Relaxed structures from a DFT study of the gas-phase protolysis TiBr4 + CH3C(O)OH → Ti(CH3C(O)O)Br3 + HBr

They can include metastable forms and fragments. Learned potentials proposed many of the starting structures.

A free molecule (3 Br, 2 C, 3 H, 2 O and 1 Ti atoms, singlet), relaxed in ωB97X-D3(BJ):
11
pbc="F F F"
Ti 1.517 0.015 -0.987
Br 2.766 1.873 -0.405
Br 1.426 0.197 -3.309
Br 2.675 -1.967 -0.702
C -1.774 -0.022 1.127
H -2.218 0.982 1.04
H -2.472 -0.735 0.665
H -1.605 -0.265 2.183
C -0.487 -0.03 0.375
O 0.644 -0.118 0.924
O -0.472 0.072 -0.911

The reactants' complex (4 Br, 2 C, 4 H, 2 O and 1 Ti atoms, singlet), relaxed in ωB97X-D3(BJ):
13
pbc="F F F"
Ti -1.064 1.585 -1.076
Br -1.259 2.951 0.805
Br -2.033 3.073 -2.585
Br -2.599 -0.152 -1.421
Br 1.019 1.536 -2.277
C 0.58 -1.628 1.627
H 1.572 -2.011 1.895
H 0.107 -1.109 2.471
H -0.06 -2.478 1.34
C 0.658 -0.708 0.45
O -0.162 0.193 0.276
O 1.639 -0.956 -0.386
H 1.603 -0.295 -1.121
